Simulation summary

monoclinic HfO2 (P21/c), Zr on Hf's site next to interstitial H, charge 0, spin 1/2, about C1 symmetry, nucleus: O with 3 Hf at 2.13 to 2.26 Å and 1 Zr at 2.17 Å, 2.17 Å from the atom with the most spin by DD-PBE0 on HSE06 geometries (remark: this charge is never the stable one) => a_iso(¹⁷O) 0.13 MHz, anisotropic part b of the ¹⁷O hyperfine interaction (A∥ = a_iso + 2b) -6.88 MHz, site spin magnetisation (Voronoi-cell integration) 0.077 electrons